Task: estimate the non-SCC DFTB (tight binding) result for SiO2 in I41/amd.
Answer: E − E(C2/m) 101.3 meV per atom

Task: estimate the MS0 result for AsS2 in P-3m1 (remark: doubtful: it includes the strain energy of another functional's geometry).
Answer: E − E(C2/m) 101.3 meV per atom

Task: estimate the RPA@r2SCAN result for hexagonal CuS in P6_3mc, hexagonal.
Answer: E − E(C2/m) 20.84 meV per atom

Q: What does vdW-DF-cx give for RhCo in R-3m (remark: doubtful: it includes the strain energy of another functional's geometry)?
A: The E − E(C2/m) is 16.42 meV per atom.

Task: estimate the AM05 result for hexagonal YZnIn in P-6m2, hexagonal (remark: doubtful: it includes the strain energy of another functional's geometry).
Answer: E − E(C2/m) 3.49 meV per atom

Task: estimate the LAK result for orthorhombic RhCu5 in Amm2, orthorhombic (remark: doubtful: it includes the strain energy of another functional's geometry).
Answer: E − E(C2/m) 24.47 meV per atom

Task: estimate the DFT (r2SCAN) result for Gd2O3 in P-4m2 (remark: doubtful: it includes the strain energy of another functional's geometry).
Answer: E − E(C2/m) 213.9 meV per atom

Q: What does HSE12s give for hexagonal AsSb in P6_3/mmc, hexagonal (remark: doubtful: it includes the strain energy of another functional's geometry)?
A: The E − E(C2/m) is 178.1 meV per atom.

Task: estimate the r2SCAN+rVV10 result for hexagonal FePdNi in P-6m2, hexagonal (remark: doubtful: it includes the strain energy of another functional's geometry).
Answer: E − E(C2/m) 60.88 meV per atom

Q: What does DFT (r2SCAN) give for monoclinic PdSnSe4 in C2/m, monoclinic (starting from the P-1 structure) (remark: doubtful: it includes the strain energy of another functional's geometry)?
A: The E − E(C2/m) is -0.02 meV per atom.

Q: What does RPA@r2SCAN give for lonsdaleite (C) in P63/mmc?
A: The E − E(C2/m) is -205.7 meV per atom.

Task: estimate the CHGNet 0.3.0+D3(BJ) (machine-learned potential) result for beta-oxygen (O) (remark: doubtful: it relaxed to a cell whose proportions differ from the given one's by over 8%).
Answer: E − E(C2/m) -0.47 meV per atom

Task: estimate the DFT (LDA) result for tetragonal CaCu2Sn2 in P4/nmm, tetragonal (remark: doubtful: it includes the strain energy of another functional's geometry).
Answer: E − E(C2/m) 32.74 meV per atom

Q: What does RPA@r2SCAN give for trigonal TeAsBr in P3m1, trigonal?
A: The E − E(C2/m) is -9.65 meV per atom.

Task: estimate the hybrid DFT (HSE06) result for rhombohedral GaSb2Se in R3m, rhombohedral (remark: doubtful: it includes the strain energy of another functional's geometry).
Answer: E − E(C2/m) 103.1 meV per atom

Q: What does HSE12s give for cubic CoGe in F-43m, cubic (remark: doubtful: it includes the strain energy of another functional's geometry)?
A: The E − E(C2/m) is 829.1 meV per atom.

Task: estimate the WC result for tetragonal NaSbS2 in P4/mmm, tetragonal.
Answer: E − E(C2/m) 88.70 meV per atom

Task: estimate the DFT (LDA) result for cubic SiS2 in Pa-3, cubic.
Answer: E − E(C2/m) 227.8 meV per atom

Task: estimate the PET-MAD-S 1.6 (machine-learned potential) result for orthorhombic Cu2Te in Cmcm, orthorhombic (remark: doubtful: it includes the strain energy of another functional's geometry).
Answer: E − E(C2/m) 67.31 meV per atom

Q: What does SevenNet-l3i5 (machine-learned potential) give for tetragonal LaO2 in P4_2/mnm, tetragonal?
A: The E − E(C2/m) is 425.8 meV per atom.

Q: What does RPA@r2SCAN give for rhombohedral Ta4Mo3 in R3m, rhombohedral?
A: The E − E(C2/m) is 56.30 meV per atom.

Q: What does rSCAN give for 1T-TiS2 (remark: doubtful: it includes the strain energy of another functional's geometry)?
A: The E − E(C2/m) is -175.8 meV per atom.

Q: What does PET-OMat-S (machine-learned potential) give for NbAs2 in Pa-3?
A: The E − E(C2/m) is 637.5 meV per atom.

Q: What does DFT (LDA) give for rhombohedral CoFe in R-3m, rhombohedral (remark: doubtful: it includes the strain energy of another functional's geometry)?
A: The E − E(C2/m) is 127.7 meV per atom.